Calculated properties

Interstitial F (F_i) in hexagonal niobium nitride NbN (space group No. 187) (ground-state configuration, F adjacent to 3 Nb and 6 N, F2 gas as the F reservoir) was studied in r2SCAN (remark: not checked against measurements), where its solution energy (without zero-point energy) equals 0.41 eV and its solution energy (with zero-point energy) equals 0.49 eV.

gaseous Co(CO)2(NO)(py)⁺ (doublet, cation of: dicarbonyl(nitrosyl)(pyridine)cobalt) was studied in ωB97X-D3(BJ), where its Hirshfeld spin population on each carbonyl ligand equals 0.01, its Hirshfeld spin population on the nitrosyl ligand equals -0.83 and its Hirshfeld spin population on the pyridine ligand equals 0.05.

Within B2GP-PLYP-D3(BJ)//ωB97X-D3(BJ), gaseous BCl2(NiPr2) (name: dichloro(diisopropylamino)borane) (remark: not checked against measurements) is found to have an adiabatic ionization energy of 8.54 eV.

Within ωB97X-D3(BJ), the gas-phase reaction MoH2Cp2 + Si(NH2)(OSiH3)3 → MoH2(NH2)Cp + Si(OSiH3)3(cyclo[CHCHCHCHCH]) (second reactant: a molecular model of an amino group on oxide; surface modeled: silicon oxynitride) is found to have a Mo-C distance (reacting bond in the first reactant) of 2.22 Å, a Mo-C Mayer bond order (reacting bond in the first reactant) of 2.41, a Hirshfeld charge on the Mo in the first reactant of 0.35 e, a Si-N distance (reacting bond in the second reactant) of 1.70 Å, a Si-N Mayer bond order (reacting bond in the second reactant) of 1.31 and a Hirshfeld charge on the Si at the reaction site in the second reactant of 0.58 e.

CO adsorbed on Si-terminated tetragonal MoSi2(112) precovered with 9.7 CO per nm² (slab area 1.24 × 10⁻¹⁴ cm² per cell) was studied in rev-vdW-DF2 (remark: the surface itself rearranges; the layer rearranges into a lower form than its reference; the layer has a lower arrangement that the search missed; may include a further rebuilding of the surface), where its net Bader charge on the adsorbate equals -2.32 e, its work function change on adsorption equals -0.09 eV and its highest harmonic wavenumber of the adsorbate equals 1017 cm-1.

antipolar o-HfO2 (Pbca) with 6.25% of cation sites occupied by Sc and 6.25% by V (zero stress, one Hf28Sc2V2O64 special quasirandom structure (SQS)) was studied in PBEsol (remark: not checked against measurements), where its shortest edge of the pseudocubic cell equals 4.963 Å, its middle edge of the pseudocubic cell equals 5.028 Å and its longest edge of the pseudocubic cell equals 5.192 Å.

The Na–Zn complex (Na_i–Zn_Si) in diamond cubic Si (space group No. 227) (charge 0, spin 1/2, about Cs symmetry, nucleus: Si with 3 Si at 2.33 to 2.41 Å, 1 Zn at 2.71 Å and 1 Na at 2.77 Å, with the most spin) was studied in r²SCAN on HSE06 geometries (remark: probably depends on the cell's size), where its net spin on the atom (in its Voronoi cell) equals 0.255 electrons.

Within LAK on r²SCAN geometries, an O atom (bonded to 1 In and 2 Ga at 1.85 to 2.16 Å) in amorphous InGaO_x (In/Ga = 1/1) (quenched sample no. 8, free of defects) (remark: such values missed their lab check; a learned potential made the glass; the sign means little, as η is near 1) is found to have a quadrupole coupling C_Q of ¹⁷O of -4.35 MHz.

Rh growth on Rh(100) by thermal ALD with alternating pulses of Rh(C2H4)2(acac) and N2H4 (doses: 10 Pa for 2 s then 100 Pa for 10 s, with 5 s purges, acac: acetylacetonate) was studied in a mean-field microkinetic model on rev-vdW-DF2 (worse than guessing on published processes) (remark: this model missed its lab check; the model has no sink for the precursor's carbon, so any that stays limits growth; self-limited growth), where its net Rh growth per cycle (400 °C) equals 0.55 atoms/nm².

Within G0W0@ωB97X-D3(BJ)//ωB97X-D3(BJ), gaseous Sb(NEtMe)2(OH) (name: bis(ethylmethylamido)(hydroxo)antimony) (remark: not checked against measurements) is found to have a binding energy of occupied level 14 (counted from the highest, with levels of like energy grouped) of 16.2 eV, a binding energy of occupied level 15 (counted from the highest, with levels of like energy grouped) of 17.9 eV, a binding energy of occupied level 16 (counted from the highest, with levels of like energy grouped) of 19.3 eV, a binding energy of occupied level 17 (counted from the highest, with levels of like energy grouped) of 19.7 eV, a binding energy of occupied level 18 (counted from the highest, with levels of like energy grouped) of 21.7 eV and a binding energy of occupied level 19 (counted from the highest, with levels of like energy grouped) of 23.9 eV.

monolayer HfS2 supported by a polar CuGaP2Se6 monolayer (√3×√3/1×1 supercell, twist angle 30°, polar layer strained to match, its polarization pointing toward HfS2, which is on its Cu side) was studied in rev-vdW-DF2 (remark: not checked against measurements; sensitive to the choice of valence shells), where its interlayer binding energy equals 19.71 meV/Å² and its interlayer spacing between the facing atomic planes equals 3.100 Å.

Within rev-vdW-DF2, solid Cr(C12H15N)(CO)3 (C12H15N has SMILES C=CCN1CC(C)c2ccccc21) (molecular solid, P21/c, 4 f.u. per primitive cell) is found to have a density of 1.463 g/cm³ and a lattice constant along the unique axis of 9.437 Å.

Within PBEsol, anatase TiO2 with 1 Lu for Ti and 1 interstitial H in 16 formula units (lowest arrangement found, stress-free, space group Pm, the ideal anatase cell's axes a ≤ b) (remark: not checked against measurements) is found to have a lattice constant a of 3.789 Å, a lattice constant b of 3.790 Å, a lattice constant c of 9.684 Å, a volume per formula unit of 34.77 Å³ and a largest deviation of a cell angle from 90° of 0.3 degrees.

An O atom (bonded to 1 Ga and 3 Zn; 3.45 Å from the defect) at interstitial H (charge +1; as a hydroxyl; nearest metals Zn at 2.2 Å, Ga at 2.5 Å, Zn at 2.5 Å, Zn at 2.9 Å and Ga at 3.0 Å) in amorphous GaZnO_x (Ga/Zn = 1/2) was studied in r2SCAN (remark: not checked against measurements; a learned potential made the glass; without the cell's charged background, about 0.2 eV higher per unit of positive charge; with the core hole its sign may differ), where its initial-state O 1s binding-energy shift (relative to its element's mean in the defect-free film) equals 0.10 eV and its initial-state O 1s binding-energy shift (relative to the same atom without the defect) equals 0.06 eV.

CH3N(C)CH2CNCH(ads) → CH3N(C)CH2CNC(ads) + H(ads) on the Co(0001) surface was studied in rev-vdW-DF2, where its C-H distance in the transition state (breaking bond) equals 1.60 Å, its magnitude of the transition state's imaginary frequency (rigid slab) equals 697 cm-1, its net Bader charge on the adsorbate in the transition state equals -1.04 e and its zero-point correction to the forward barrier equals -0.11 eV.

Within r²SCAN ΔSCF, a Ga atom (neighbours O at 1.82, 1.84 and 1.87 Å; H at 1.58 Å; nearest metal Ga at 3.02 Å; 1.58 Å from the defect) at an O vacancy holding one H (charge +1; as H on metal; the missing O was bonded to 3 Ga; nearest metals Ga at 1.5 Å, Ga at 1.9 Å, Ga at 3.4 Å, Ga at 3.6 Å and Ga at 3.6 Å) in amorphous InGaO_x (In/Ga = 1/5) (remark: not checked against measurements; a learned potential made the glass; includes a lasting rearrangement of the glass; without the cell's charged background, about 0.2 eV higher per unit of positive charge) is found to have a core-level Ga 2p binding-energy shift (relative to its element's mean in the defect-free film) of 0.29 eV.

The Zr–Si complex (ZrHf–SiHf) in monoclinic HfO2 (space group No. 14) (charge 0, atom: Zr with 7 O at 2.02 to 2.37 Å, part of the defect) was studied in HSE06 ΔSCF on r²SCAN geometries (remark: such values missed their lab check, which had only other elements), where its core-level Zr 3d binding-energy shift (relative to Zr on Hf's site at charge 0) equals 0.00 eV.

Within rev-vdW-DF2, NO on clean Cu(100) (0.99 intact molecules per nm²) is found to have a shortest bond from adsorbate N to surface Cu of 2.10 Å.

aqueous-phase rupture of the Si–O linkage by the HF/H3O⁺ pair in gallium silicate modeled as the cluster SiF3-OGa(OH)2(H2O) (microsolvated by 3 additional H2O, c(preassociated etchant) = 1 mol/L, associative path) was studied in ωB97M-V/C-PCM//B3LYP-D4 (remark: this method missed its lab check; includes the metal's uptake of water; the metal may hold too few waters; forms with a further bridge, which can be much lower, were left out), where its Gibbs energy of the third intermediate relative to the separated reactants (adduct, 25 °C) equals -68.9 kJ/mol, its Gibbs energy of the fourth transition state relative to the separated reactants (Si-O breaks, 25 °C) equals -33.3 kJ/mol and its Gibbs energy of the product complex relative to the separated reactants (25 °C) equals -47.1 kJ/mol.

Within r2SCAN, polar orthorhombic (Pca21) Hf0.5Zr0.5O2 with Mg on 6.25% of the cation sites and compensating vacancies on 3.12% of the O sites ((111) film, biaxial strain ε = -2%, one Hf15Zr15Mg2O62 quasirandom cell, lowest-lying unconstrained +P to −P path found, 32 f.u.) (remark: not checked against measurements) is found to have a switching barrier of 17.6 meV per formula unit.

Within r2SCAN, an O vacancy with added 2 H near the interface of SiO2 on Si(001) (model 3) (depth in Si = 0.3 Å, relative to interface 1) (remark: one site in one model; not checked against measurements) is found to have a passivation reaction energy (negative if exothermic) exchanging atoms with H2 molecules (Fermi level at mid-gap of Si) of -0.43 eV.

AlAs (F-43m) with Ge on 6.25% of the Al sites (1.4×10²¹ cm⁻³) (periodic array of neutral dopants, at the undoped r2SCAN lattice, no spin-orbit coupling) was studied in HSE06 on r²SCAN geometries (remark: not checked against measurements), where its calculated band gap of the undoped host equals 2.085 eV.

Be on Ga's site next to Si on Ga's site in beta-Ga2O3 (space group C2/m) (charge +1, spin 1/2, on the Ga site with 4 O at a mean 1.84 Å and the Ga site with 4 O at a mean 1.84 Å, about Cs symmetry, nucleus: Ga with 6 O at 1.92 to 2.08 Å, 4.2 Å from the atom with the most spin, mean of 2 alike) was studied in r²SCAN on HSE06 geometries (remark: the isotropic part lacks core polarization; in a test radical the isotropic part was over 25% off the all-electron value), where its isotropic ⁶⁹Ga hyperfine coupling a equals -6.27 MHz and its axial ⁶⁹Ga hyperfine coupling b (A∥ = a + 2b) equals 0.20 MHz.

ZnO (space group P63mc) doped with 1.2×10²¹ cm⁻³ V (2.78% of the Zn sublattice) (regularly spaced neutral dopants, constrained to the pristine r2SCAN cell, no SO coupling) was studied in HSE06 on r²SCAN geometries (remark: not checked against measurements), where its dopant scattering potential for electrons (rms matrix element times cell volume, between states 0.60 Å⁻¹ apart and 1.05 eV from the band edge) equals 15 eV Å³.

Within r²SCAN ΔSCF, a Ga atom (neighbours O at 1.83, 1.84 and 1.89 Å; H at 1.55 Å; nearest metal Ga at 2.88 Å; 1.55 Å from the defect) at interstitial H (charge -1; as H on metal; nearest metals Ga at 1.5 Å, Ga at 2.5 Å, Ga at 2.8 Å, Ga at 3.0 Å and Ga at 3.1 Å) in amorphous Ga-Zn oxide (Ga:Zn = 2:1) (remark: not checked against measurements; a learned potential made the glass; usually not the lowest form at this charge; without the cell's charged background, about 0.2 eV higher per unit of positive charge) is found to have a core-level Ga 2p binding-energy shift (relative to its element's mean in the defect-free film) of -0.50 eV.

Within TASK on r²SCAN geometries, AlP (F-43m) with Mg on 3.12% of the Al sites (7.6×10²⁰ cm⁻³) (periodic array of neutral dopants, at the undoped r2SCAN lattice, no spin-orbit coupling) (remark: not checked against measurements) is found to have a Fermi level below the valence band edge (undoped host with as many holes in jellium) of 0.132 eV.

Within transition-state theory on RPBE with r²SCAN+rVV10's prefactor, a single Ti atom adsorbed at the B step edge (triangular microfacet) of Ir(111) (remark: the same calculation in r2SCAN+rVV10 missed its lab check on barriers) is found to have a rate per path of hopping on the terrace (25 °C) of 3.1e+06 s⁻¹, a rate per path of hopping on the terrace (100 °C) of 5.1e+07 s⁻¹, a rate per path of hopping on the terrace (250 °C) of 1.2e+09 s⁻¹ and a rate per path of hopping on the terrace (400 °C) of 7.3e+09 s⁻¹.

Within HSE06 on r²SCAN geometries, a Ga atom (bonded to 5 O; 3.61 Å from the defect) at interstitial H (charge +1; as a hydroxyl; nearest metals Ga at 2.4 Å, Zn at 2.5 Å, Ga at 3.1 Å, Ga at 3.2 Å and Ga at 3.3 Å) in a-In–Ga–Zn–O with cation ratio In:Ga:Zn = 1:4:1 (remark: such values missed their lab check; a learned potential made the glass; includes a lasting rearrangement of the glass) is found to have a quadrupole coupling C_Q of ⁷¹Ga of 7.5 MHz.

Within BEEF-vdW on rev-vdW-DF2 geometries, an ordered monolayer of the carboxylic acid C9H18O2 (R-COOH → RCOO* + ½ H2, R = octyl) on unfunctionalized TiC(100) (coverage 3.57 molecules nm⁻², 1 per surface cell) (remark: not checked against measurements) is found to have a reaction energy per molecule (from the uncoated surface and the gas, negative if favourable) of -1.37 eV and a work function of the uncoated surface of 4.65 eV.

Within r²SCAN ΔSCF on r²SCAN+rVV10 geometries, a Cl atom (in Cl2HOV; bonded to V; one of 2 alike) of the adsorbed product of the step O-VCl3* + H2O → O-VCl2(OH)* + HCl (earlier: VCl4 binds at O-H and loses Cl as HCl) on α-cristobalite SiO2(101) slab with single (Q3) silanols at a coverage of 4.9 nm⁻² (coverage 0.61 × 10¹⁴ cm⁻²) (remark: not checked against measurements; the product may have lower forms) is found to have a core-level Cl 2p3/2 binding-energy shift (relative to Cl bonded to H in gaseous HCl) of -2.77 eV, an initial-state part of the Cl 2p3/2 shift (relative to Cl bonded to H in gaseous HCl) of -0.48 eV and a final-state (screening) part of the Cl 2p3/2 shift (relative to Cl bonded to H in gaseous HCl) of -2.29 eV.

The W–La complex (WHf–LaZr) in hafnium zirconium oxide HfZrO4 (space group No. 7) (polar orthorhombic phase, Hf and Zr in alternate (001) planes, charge -2, spin 3/2, about C1 symmetry, nucleus: Zr with 7 O at 2.05 to 2.22 Å, 3.48 Å from the atom with the most spin) was studied in r²SCAN on HSE06 geometries (remark: hardly checked against measurements for such a metal; the isotropic part lacks core polarization; in a test radical the isotropic part was over 25% off the all-electron value), where its axial ⁹¹Zr hyperfine coupling b (A∥ = a + 2b) equals -0.29 MHz.

the aqueous conversion of [Cr(C2H7NO)(C2H8NO)(OH)(H2O)2]³⁺ (octahedral, quartet, ligand bound by 2 alcohol OH and 1 amine N, protonated at amine N and coordinated alcohol O ×2) to [Cr(C2H7NO)(C2H8NO)(OH)(H2O)3]³⁺ (octahedral, quartet, ligand bound by 1 alcohol OH and 1 amine N, protonated at alcohol O, amine N and coordinated alcohol O) (balanced by liquid water; ligand, in any protonation state: ethanolamine) was studied in ωB97M-V/SMD//B3LYP-D4 with no outer waters (remark: not checked against measurements), where its standard Gibbs energy change at 25 °C equals 11.4 kJ/mol.